Relaxed structures from a DFT study of Zn on Hf's site near the interface of amorphous HfO2 on amorphous In3GaZn2O8

They can include metastable forms and reference structures, such as a clean host or a free molecule. Learned potentials proposed many of the starting structures, and made any amorphous part.

A periodic cell (Ga10Hf39In30O160Zn21, charge -1, net moment 1 μB), relaxed in r2SCAN:
260
Lattice="11 0 0 0 11 0 0 0 26.6804" pbc="T T T"
In 1.717 9.268 0.231
O 4.399 5.71 0.325
O 5.085 0.028 0.514
Ga 0.856 4.092 0.737
O 3.486 8.271 0.675
In 9.648 1.826 0.908
O 10.544 5.417 0.939
Zn 5.086 1.891 1.084
O 0.421 7.81 1.129
O 7.035 5.31 1.434
Zn 6.932 7.396 1.429
O 7.425 9.68 1.462
O 8.876 7.366 1.586
In 9.615 9.416 1.764
O 0.601 2.616 1.912
In 4.87 9.51 1.932
O 0.702 10.24 1.882
In 1.903 0.967 1.951
O 1.963 5.06 1.983
In 3.669 6.511 2.069
Zn 7.22 0.418 2.291
In 8.909 5.276 2.34
O 3.588 2.167 2.423
Zn 5.938 4.13 2.44
Ga 0.742 6.461 2.399
O 9.235 0.432 2.467
O 6.456 2.284 2.493
O 5.388 7.617 2.747
O 9.163 3.211 2.763
O 3.13 10.416 2.912
Zn 3.034 3.815 3.287
O 2.135 7.356 3.27
O 4.614 5.028 3.458
O 5.776 10.711 3.54
O 10.521 5.945 3.678
In 1.53 9.259 3.678
Zn 4.229 0.851 3.836
O 10.26 9.105 3.874
Zn 7.767 2.452 3.961
In 0 3.381 3.985
O 7.893 5.629 4.239
O 0.683 1.283 4.277
In 9.94 0.134 4.508
In 5.758 6.581 4.654
In 9.234 7.392 4.657
O 1.86 3.956 4.784
O 7.997 0.695 4.936
O 7.272 8.1 4.873
In 6.623 9.947 5.322
O 3.482 1.338 5.492
O 9.785 3.656 5.642
O 7.039 3.103 5.672
O 3.825 6.916 5.675
O 1.829 9.311 5.742
Ga 8.078 4.659 5.854
In 1.522 1.15 6.241
In 2.595 5.271 6.225
O 4.727 9.712 6.333
O 6.301 5.517 6.365
O 10.634 0.042 6.524
Ga 3.331 8.475 6.515
O 9.882 7.94 6.551
Ga 4.245 0.416 6.912
In 7.612 1.435 6.949
Zn 5.487 3.597 6.875
Zn 0.305 9.175 6.976
O 7.443 10.362 7.207
O 5.552 1.579 7.425
O 3.811 4.24 7.507
O 8.801 5.316 7.451
O 0.997 5.528 7.479
In 10.557 3.976 7.675
O 2.715 0.295 7.903
O 0.834 2.254 7.931
Ga 9.115 7.06 7.935
O 9.053 2.323 8.089
Zn 6.334 6.065 8.179
O 2.803 8.093 8.246
In 10.287 0.574 8.575
O 7.506 7.566 8.744
O 6.314 4.078 8.807
O 0.473 9.759 8.86
Zn 1.445 6.72 8.983
In 7.006 9.695 9.106
O 10.376 7.019 9.285
Zn 5.397 1.309 9.445
Zn 2.103 1.93 9.374
In 2.619 9.786 9.522
In 4.29 4.449 9.567
O 4.957 10.376 9.597
O 7.267 1.184 9.728
O 9.033 10.029 9.745
In 7.994 3.348 9.763
O 10.021 4.234 9.803
O 5.252 6.422 9.833
O 3.959 2.432 9.903
O 2.624 5.632 10.242
Ga 10.485 8.793 10.26
O 10.403 1.205 10.529
O 2.283 0.442 10.748
O 1.29 8.002 10.704
Ga 9.775 5.903 10.781
In 6.989 7.071 11.004
In 3.742 7.165 11.136
O 1.626 2.944 11.206
O 7.979 5.256 11.174
O 6.65 9.111 11.189
In 8.509 0.559 11.289
O 9.134 7.655 11.345
O 3.515 9.136 11.548
In 10.576 3.032 11.616
Ga 5.124 10.114 11.588
O 8.462 2.693 11.776
Zn 0.737 0.386 11.869
In 3.528 1.898 11.961
O 4.043 4.065 12.097
In 2.012 4.769 12.126
O 10.773 9.691 12.073
O 5.405 0.887 12.246
O 10.856 5.241 12.169
O 5.397 6.758 12.554
In 1.319 8.347 12.78
Zn 8.022 4.211 12.921
In 9.109 8.793 13.12
O 8.097 10.742 13.129
O 10.749 1.493 13.163
O 2.586 6.59 13.164
Ga 4.976 5.092 13.272
O 2.554 0.964 13.594
O 5.155 9.825 13.624
O 6.383 4.104 13.838
O 10.686 7.501 13.86
O 1.174 3.899 13.96
Zn 5.837 8.038 14.03
O 7.702 7.759 14.149
Hf 6.299 0.397 14.272
O 9.204 4.559 14.403
Hf 10.945 5.586 14.374
Zn 3.348 10.339 14.404
Zn 9.65 0.7 14.689
Hf 1.095 1.995 14.716
O 2.196 8.756 14.665
O 4.281 5.293 14.99
O 5.187 1.953 15.09
Hf 3.111 6.985 15.324
O 0.366 10.925 15.393
O 7.976 0.404 15.533
O 10.354 2.395 15.69
Zn 8.282 6.831 15.684
O 4.851 7.965 15.702
Hf 5.79 3.914 15.815
O 1.454 5.935 15.814
O 5.62 10.668 16.079
O 2.398 2.381 16.22
O 9.971 5.978 16.238
O 2.981 10.714 16.335
O 7.471 2.848 16.407
Hf 9.231 3.889 16.441
O 6.937 5.479 16.376
Hf 1.214 9.741 16.724
Hf 4.25 1.217 16.793
O 7.651 8.012 17.16
O 4.511 3.479 17.345
O 2.42 7.823 17.294
Hf 5.802 8.966 17.252
Hf 7.799 0.973 17.442
O 10.715 8.294 17.477
O 0.167 4.158 17.573
Hf 0.571 6.435 17.65
O 9.528 10.685 17.827
Hf 2.075 3.356 17.917
O 5.893 1.369 18.108
O 8.655 4.694 18.228
O 9.251 2.139 18.307
Hf 7.019 5.989 18.372
O 5.255 7.309 18.357
O 7.124 10.131 18.493
O 1.292 10.632 18.531
Hf 8.902 8.885 18.618
O 4.438 9.777 18.616
O 3.335 1.821 18.657
O 2.222 5.25 18.707
O 0.872 2.184 19.086
Hf 3.484 8.032 19.161
Hf 10.505 0.659 19.302
Hf 5.253 2.888 19.435
Hf 10.109 3.75 19.445
O 5.993 4.729 19.367
O 10.735 5.886 19.527
O 8.164 7.139 19.551
O 1.543 7.72 19.844
Zn 5.831 10.691 19.974
Hf 2.641 0.541 20.095
O 10.169 8.517 20.238
O 6.938 2.412 20.421
O 8.841 10.192 20.459
O 3.766 6.645 20.634
O 4.6 1.083 20.696
Hf 1.615 5.765 20.669
O 9.892 2.016 20.782
O 8.829 4.596 20.773
O 3.079 9.605 20.807
O 0.694 0.037 20.968
O 0.62 3.993 21.024
O 4.298 3.692 21.113
Hf 9.393 6.505 21.13
Hf 0.831 8.999 21.375
O 2.348 1.844 21.665
O 6.094 9.719 21.72
Hf 7.564 3.494 21.897
O 0.26 6.872 22.009
Hf 0.414 2.177 22.093
O 8.035 7.657 22.087
Hf 4.507 5.5 22.158
O 6.512 5.191 22.377
Hf 8.03 9.593 22.423
O 2.414 5.626 22.535
Hf 4.203 2.17 22.613
Hf 4.183 9.207 22.628
O 10.244 9.329 22.801
O 2.154 8.53 22.897
O 8.981 5.508 23.102
O 4.114 0.116 23.154
O 6.248 2.325 23.162
O 4.981 7.364 23.243
O 8.918 2.711 23.268
O 4.167 4.063 23.603
O 0.623 0.684 23.697
O 0.478 3.281 23.805
Hf 7.33 6.632 23.794
Hf 1.438 6.841 23.825
O 8.598 10.999 24.01
O 7.385 8.686 24.253
Hf 9.74 4.269 24.533
Hf 7.555 1.74 24.631
O 3.248 1.927 24.584
Hf 10.443 10.248 24.591
O 3.939 9.217 24.81
O 6.149 0.222 24.906
O 5.846 5.805 25.01
O 0.033 5.903 24.973
O 2.907 6.263 25.04
O 0.6 8.517 25.22
Hf 4.149 0.176 25.257
Hf 1.181 1.903 25.258
O 8.093 3.519 25.505
O 8.471 6.25 25.512
Hf 3.893 4.276 25.561
Hf 4.562 7.356 25.57
Hf 7.287 9.894 26.038
O 10.852 0.576 26.153
O 10.632 3.146 26.193
O 9.3 9.188 26.186
O 5.348 3.133 26.336
O 2.196 3.511 26.295
Zn 6.802 4.69 26.309
Hf 10.08 7.137 26.335
O 2.405 0.315 26.49
O 7.994 0.934 26.558
O 6.085 8.285 26.565

A periodic cell (Ga10Hf39In30O160Zn21, charge -1, net moment 1 μB), relaxed in r2SCAN:
260
Lattice="11 0 0 0 11 0 0 0 26.6804" pbc="T T T"
In 1.71 9.272 0.239
O 4.378 5.717 0.312
O 5.041 0.056 0.533
Ga 0.853 4.108 0.746
O 3.482 8.282 0.673
In 9.628 1.855 0.921
O 10.53 5.424 0.931
Zn 5.063 1.925 1.081
O 0.419 7.806 1.117
O 7.014 5.338 1.445
Zn 6.924 7.43 1.447
O 7.416 9.672 1.464
O 8.871 7.372 1.581
In 9.607 9.425 1.769
O 0.591 2.632 1.92
In 4.853 9.527 1.939
O 0.692 10.241 1.885
In 1.884 0.974 1.969
O 1.955 5.075 1.988
In 3.664 6.521 2.067
Zn 7.207 0.442 2.235
In 8.897 5.287 2.337
O 3.57 2.184 2.421
Ga 0.734 6.475 2.402
O 9.224 0.44 2.471
O 6.435 2.304 2.497
Zn 5.94 4.15 2.464
O 9.146 3.219 2.761
O 5.372 7.635 2.753
O 3.117 10.43 2.923
Zn 3.025 3.829 3.292
O 2.129 7.371 3.267
O 4.601 5.044 3.463
O 5.776 10.733 3.526
O 10.512 5.952 3.674
In 1.521 9.269 3.688
Zn 4.23 0.872 3.83
O 10.252 9.108 3.876
Zn 7.752 2.446 3.962
In 10.99 3.388 3.986
O 7.885 5.633 4.24
O 0.678 1.283 4.271
In 9.929 0.139 4.509
In 5.748 6.593 4.661
In 9.225 7.395 4.66
O 1.85 3.962 4.787
O 7.991 0.703 4.944
O 7.265 8.11 4.861
In 6.617 9.959 5.307
O 3.476 1.345 5.489
O 9.777 3.657 5.641
O 7.031 3.106 5.675
O 3.815 6.919 5.674
O 1.822 9.315 5.748
Ga 8.07 4.661 5.855
In 1.517 1.147 6.239
In 2.59 5.273 6.228
O 4.72 9.716 6.318
O 6.297 5.526 6.367
O 10.63 0.041 6.522
Ga 3.326 8.479 6.516
O 9.875 7.939 6.552
Ga 4.239 0.417 6.904
Zn 5.482 3.6 6.875
In 7.604 1.433 6.958
Zn 0.297 9.174 6.979
O 7.429 10.358 7.202
O 5.543 1.58 7.422
O 3.808 4.242 7.508
O 8.799 5.312 7.451
O 0.991 5.528 7.479
In 10.554 3.974 7.674
O 2.712 0.293 7.899
O 0.831 2.252 7.928
Ga 9.113 7.055 7.937
O 9.053 2.321 8.086
Zn 6.332 6.062 8.187
O 2.804 8.091 8.246
In 10.287 0.573 8.575
O 7.505 7.559 8.746
O 6.312 4.077 8.804
O 0.472 9.757 8.86
Zn 1.445 6.718 8.984
In 7.001 9.677 9.098
O 10.378 7.015 9.282
Zn 5.391 1.301 9.439
Zn 2.1 1.927 9.372
In 2.619 9.783 9.524
In 4.289 4.448 9.569
O 4.954 10.37 9.595
O 7.262 1.188 9.718
O 9.028 10.024 9.735
In 7.992 3.345 9.76
O 10.018 4.228 9.802
O 5.251 6.418 9.845
O 3.957 2.43 9.9
O 2.622 5.628 10.24
Ga 10.483 8.79 10.258
O 10.399 1.196 10.532
O 2.28 0.439 10.746
O 1.294 8 10.704
Ga 9.771 5.898 10.776
In 6.982 7.064 11.029
In 3.736 7.161 11.145
O 1.621 2.94 11.196
O 7.975 5.251 11.17
O 6.645 9.104 11.18
In 8.499 0.55 11.277
O 9.135 7.651 11.337
In 10.573 3.022 11.62
O 3.517 9.135 11.556
Ga 5.126 10.107 11.587
O 8.459 2.683 11.773
Zn 0.736 0.38 11.872
In 3.528 1.895 11.955
O 4.038 4.057 12.101
In 2.008 4.759 12.12
O 10.773 9.685 12.073
O 5.402 0.876 12.248
O 10.85 5.233 12.166
O 5.38 6.755 12.569
In 1.314 8.336 12.782
Zn 8.008 4.201 12.908
In 9.103 8.786 13.113
O 8.079 10.719 13.106
O 10.755 1.487 13.172
O 2.579 6.574 13.162
Ga 4.964 5.085 13.281
O 2.551 0.972 13.586
O 5.163 9.817 13.639
O 6.376 4.091 13.833
O 10.678 7.492 13.858
O 1.166 3.885 13.953
O 7.687 7.698 14.08
Zn 5.824 8.027 14.066
Hf 6.31 0.384 14.273
O 9.182 4.566 14.394
Hf 10.941 5.574 14.36
Zn 3.345 10.339 14.371
Zn 9.669 0.699 14.689
Hf 1.108 1.988 14.732
O 2.211 8.747 14.655
O 4.286 5.282 15.007
O 5.179 1.931 15.101
Hf 3.114 6.983 15.334
O 0.384 10.933 15.406
O 8.002 0.367 15.508
Zn 8.246 6.747 15.605
O 10.351 2.395 15.696
O 4.849 7.956 15.741
Hf 5.79 3.882 15.813
O 1.449 5.914 15.795
O 5.661 10.67 16.1
O 2.397 2.386 16.25
O 9.963 5.954 16.228
O 2.983 10.738 16.288
O 7.479 2.807 16.388
Hf 9.214 3.881 16.427
O 6.948 5.429 16.402
Hf 1.251 9.765 16.742
Hf 4.278 1.187 16.822
O 7.63 7.934 17.087
O 2.411 7.784 17.287
Hf 5.784 8.991 17.315
Hf 7.816 0.938 17.429
O 4.575 3.439 17.372
O 10.732 8.261 17.388
O 0.14 4.126 17.575
Hf 0.572 6.378 17.622
O 9.539 10.684 17.796
Hf 2.009 3.291 17.964
O 5.926 1.33 18.153
O 8.667 4.665 18.227
O 9.194 2.072 18.402
Hf 7.061 5.988 18.381
O 5.296 7.317 18.441
Hf 8.971 8.819 18.378
O 4.314 9.763 18.478
O 7.18 10.076 18.503
O 1.321 10.597 18.567
O 3.348 1.817 18.673
O 2.182 5.216 18.694
O 0.819 2.125 19.117
Hf 3.464 8.05 19.141
Hf 5.248 2.873 19.426
Hf 10.106 3.682 19.445
O 6.102 4.667 19.391
Hf 10.406 0.511 19.469
O 10.705 5.894 19.524
O 8.307 7.164 19.514
O 1.487 7.757 19.818
O 10.131 9.237 20.042
Hf 2.679 0.514 20.093
Zn 6.322 0.081 20.243
O 6.917 2.236 20.479
Hf 1.586 5.801 20.642
O 3.701 6.604 20.605
O 4.617 1.079 20.717
O 8.786 4.518 20.768
O 3.109 9.577 20.792
O 8.66 10.764 20.756
O 9.918 2.044 20.852
O 0.612 4.024 21.016
O 0.78 0.096 21.055
O 4.356 3.703 21.115
Hf 9.354 6.387 21.147
Hf 0.802 9.034 21.338
O 2.393 1.906 21.629
O 6.121 9.78 21.799
Hf 7.515 3.441 21.915
O 0.181 6.962 21.942
Hf 0.476 2.198 22.085
O 8.072 7.666 22.066
Hf 4.476 5.518 22.152
O 6.497 5.186 22.365
O 2.356 5.657 22.521
Hf 8.051 9.604 22.499
Hf 4.19 2.183 22.62
Hf 4.195 9.24 22.608
O 10.224 9.368 22.796
O 2.125 8.563 22.874
O 8.961 5.484 23.09
O 4.076 0.136 23.162
O 6.214 2.336 23.21
O 4.98 7.376 23.203
O 8.829 2.73 23.327
O 4.115 4.094 23.59
O 0.639 0.699 23.719
O 0.442 3.285 23.81
Hf 7.315 6.627 23.772
Hf 1.422 6.883 23.813
O 8.577 10.995 24.119
O 7.38 8.663 24.273
O 3.244 1.952 24.602
Hf 9.715 4.272 24.564
Hf 10.459 10.271 24.606
Hf 7.512 1.762 24.701
O 3.934 9.224 24.799
O 6.127 0.216 24.929
O 0.01 5.928 24.945
O 5.83 5.818 24.996
O 2.886 6.304 25.021
O 0.595 8.539 25.22
Hf 4.126 0.183 25.267
Hf 1.169 1.921 25.274
O 8.463 6.229 25.494
O 8.102 3.514 25.6
Hf 3.886 4.282 25.554
Hf 4.55 7.374 25.567
Hf 7.292 9.892 26.04
O 10.822 0.6 26.166
O 10.634 3.161 26.203
O 9.303 9.188 26.197
O 5.354 3.132 26.302
O 2.19 3.534 26.301
Zn 6.792 4.727 26.316
Hf 10.066 7.144 26.333
O 2.376 0.323 26.489
O 7.945 0.943 26.627
O 6.072 8.297 26.565

A periodic cell (Ga10Hf39In30O160Zn21), relaxed in r2SCAN:
260
Lattice="11 0 0 0 11 0 0 0 26.6804" pbc="T T T"
In 1.714 9.252 0.247
O 4.38 5.691 0.335
O 5.111 10.997 0.509
Ga 0.852 4.081 0.737
O 3.486 8.255 0.68
In 9.647 1.815 0.923
O 10.532 5.399 0.928
Zn 5.106 1.866 1.094
O 0.408 7.794 1.127
O 7.024 5.282 1.443
Zn 6.92 7.365 1.442
O 7.423 9.677 1.49
O 8.864 7.348 1.573
In 9.618 9.395 1.778
O 0.596 2.602 1.904
O 0.703 10.224 1.887
In 1.897 0.955 1.968
O 1.951 5.045 1.988
In 4.868 9.496 1.95
In 3.663 6.49 2.087
In 8.904 5.264 2.344
Zn 7.234 0.396 2.369
O 3.591 2.152 2.416
Ga 0.737 6.451 2.401
O 9.245 0.414 2.472
O 6.456 2.266 2.51
Zn 5.94 4.112 2.482
O 9.164 3.198 2.759
O 5.383 7.6 2.752
O 3.13 10.403 2.914
Zn 3.033 3.793 3.294
O 2.128 7.347 3.27
O 4.605 5.015 3.474
O 5.767 10.69 3.562
O 10.514 5.935 3.675
In 1.532 9.249 3.692
Zn 4.228 0.844 3.84
O 10.261 9.09 3.879
Zn 7.779 2.458 3.974
In -0.001 3.374 3.986
O 7.886 5.62 4.238
O 0.69 1.273 4.267
In 9.945 0.123 4.515
In 5.755 6.577 4.665
In 9.235 7.379 4.671
O 1.858 3.94 4.789
O 7.998 0.686 4.929
O 7.272 8.091 4.874
In 6.625 9.933 5.343
O 3.484 1.339 5.491
O 9.778 3.647 5.638
O 7.036 3.101 5.674
O 3.823 6.913 5.678
O 1.834 9.302 5.751
Ga 8.073 4.657 5.859
In 1.524 1.164 6.239
In 2.594 5.265 6.223
O 4.73 9.709 6.349
O 6.301 5.514 6.371
O 10.643 0.046 6.523
Ga 3.336 8.469 6.528
O 9.88 7.949 6.556
Ga 4.244 0.417 6.911
In 7.614 1.435 6.946
Zn 5.484 3.595 6.879
Zn 0.307 9.178 6.979
O 7.456 10.363 7.214
O 5.554 1.576 7.424
O 8.807 5.323 7.445
O 3.807 4.236 7.509
O 0.994 5.533 7.471
In 10.556 3.98 7.67
O 2.715 0.305 7.903
O 0.833 2.262 7.929
Ga 9.118 7.065 7.939
O 9.051 2.327 8.088
Zn 6.338 6.07 8.182
O 2.813 8.094 8.262
In 10.288 0.58 8.571
O 6.314 4.084 8.807
O 7.51 7.57 8.75
O 0.475 9.765 8.861
Zn 1.444 6.723 8.975
In 7.01 9.697 9.111
O 10.384 7.025 9.285
Zn 5.397 1.312 9.438
Zn 2.109 1.94 9.365
In 2.618 9.798 9.522
In 4.292 4.457 9.566
O 4.958 10.378 9.606
O 7.265 1.187 9.731
O 9.036 10.035 9.747
In 7.991 3.35 9.761
O 10.016 4.242 9.8
O 5.254 6.432 9.833
O 3.964 2.439 9.901
O 2.625 5.643 10.239
Ga 10.488 8.8 10.257
O 10.404 1.212 10.524
O 2.287 0.454 10.745
O 1.303 8.013 10.706
Ga 9.772 5.91 10.777
In 6.987 7.079 11.01
In 3.735 7.191 11.11
O 1.629 2.956 11.202
O 7.976 5.264 11.175
O 6.658 9.123 11.2
In 8.511 0.563 11.285
O 9.138 7.662 11.341
In 10.578 3.041 11.598
O 3.517 9.153 11.575
Ga 5.13 10.125 11.588
O 8.464 2.697 11.776
Zn 0.736 0.394 11.855
In 3.532 1.909 11.951
O 4.044 4.073 12.094
In 2.015 4.783 12.117
O 10.774 9.701 12.072
O 10.855 5.251 12.168
O 5.411 0.896 12.258
O 5.378 6.776 12.55
In 1.318 8.362 12.778
Zn 8.02 4.214 12.913
In 9.107 8.799 13.111
O 8.108 10.756 13.138
O 10.761 1.508 13.155
O 2.571 6.603 13.18
Ga 4.976 5.106 13.26
O 2.563 0.98 13.588
O 5.17 9.837 13.637
O 6.387 4.134 13.847
O 10.686 7.516 13.863
O 1.185 3.92 13.959
Zn 5.83 8.044 14.031
O 7.692 7.742 14.113
Hf 6.309 0.411 14.267
O 9.194 4.581 14.402
Hf 10.944 5.598 14.357
Zn 3.358 10.351 14.365
Zn 9.656 0.715 14.663
Hf 1.106 2.018 14.696
O 2.189 8.775 14.678
O 4.276 5.301 14.983
O 5.192 1.97 15.096
Hf 3.108 6.985 15.307
O 0.368 10.936 15.387
O 7.989 0.428 15.534
Zn 8.253 6.781 15.626
O 10.369 2.413 15.674
O 4.841 7.976 15.711
Hf 5.78 3.93 15.812
O 1.453 5.947 15.81
O 5.641 10.69 16.091
O 2.407 2.388 16.214
O 9.962 5.991 16.229
O 3.013 10.721 16.303
O 7.473 2.874 16.404
Hf 9.246 3.892 16.433
O 6.904 5.501 16.394
Hf 1.259 9.742 16.666
Hf 4.254 1.231 16.786
O 7.614 8.015 17.098
O 4.483 3.524 17.348
O 2.413 7.832 17.304
Hf 5.768 8.989 17.253
Hf 7.803 1.005 17.432
O 10.708 8.311 17.448
O 0.19 4.198 17.565
Hf 0.559 6.434 17.627
O 9.518 10.711 17.837
Hf 2.138 3.409 17.889
O 5.901 1.397 18.099
O 9.292 2.175 18.25
O 8.662 4.714 18.219
Hf 7.028 6.002 18.377
O 5.256 7.347 18.402
Hf 8.889 8.86 18.458
O 7.134 10.136 18.502
O 1.348 10.662 18.477
O 4.406 9.808 18.629
O 3.358 1.849 18.659
O 2.207 5.316 18.705
O 0.911 2.238 19.031
Hf 10.617 0.706 19.199
Hf 3.452 8.045 19.167
Hf 5.27 2.896 19.442
Hf 10.123 3.758 19.421
O 6.006 4.74 19.37
O 10.715 5.925 19.535
O 8.237 7.163 19.524
O 1.479 7.797 19.88
Zn 5.833 10.679 19.978
Hf 2.691 0.533 20.079
O 10.088 8.827 20.245
O 6.952 2.407 20.427
O 9.014 9.833 20.45
O 3.707 6.649 20.638
O 4.622 1.078 20.699
O 9.932 1.968 20.723
Hf 1.579 5.799 20.667
O 8.817 4.559 20.758
O 3.095 9.602 20.837
O 0.724 0.046 20.92
O 0.605 4.003 21.014
O 4.303 3.687 21.112
Hf 9.366 6.438 21.149
Hf 0.875 9.039 21.438
O 2.358 1.839 21.646
O 6.13 9.729 21.732
Hf 7.553 3.482 21.923
O 0.211 6.924 21.996
Hf 0.423 2.156 22.075
O 8.041 7.612 22.109
Hf 4.472 5.492 22.157
O 6.482 5.174 22.376
O 2.371 5.631 22.533
Hf 4.199 2.166 22.622
Hf 7.991 9.53 22.551
Hf 4.198 9.197 22.652
O 10.231 9.346 22.804
O 2.164 8.535 22.933
O 8.943 5.435 23.087
O 4.121 0.108 23.158
O 6.237 2.322 23.172
O 4.992 7.345 23.233
O 8.917 2.663 23.259
O 4.133 4.063 23.598
O 0.626 0.666 23.686
O 0.475 3.258 23.791
Hf 7.299 6.576 23.803
Hf 1.422 6.833 23.848
O 8.592 10.971 24.052
O 7.355 8.649 24.273
Hf 9.744 4.232 24.534
Hf 7.548 1.721 24.642
O 3.247 1.916 24.582
Hf 10.448 10.24 24.617
O 3.959 9.204 24.815
O 6.151 0.201 24.903
O 5.819 5.771 25.024
O 0.009 5.887 24.958
O 2.896 6.267 25.04
O 0.589 8.503 25.226
Hf 4.15 0.166 25.267
Hf 1.184 1.891 25.254
O 8.081 3.508 25.49
O 8.456 6.233 25.498
Hf 3.895 4.261 25.567
Hf 4.555 7.344 25.601
Hf 7.274 9.905 26.093
O 10.857 0.564 26.155
O 10.626 3.126 26.185
O 9.283 9.176 26.192
O 5.342 3.097 26.325
O 2.186 3.507 26.284
Zn 6.79 4.655 26.326
Hf 10.056 7.12 26.341
O 2.41 0.297 26.492
O 7.991 0.932 26.568
O 6.089 8.265 26.579
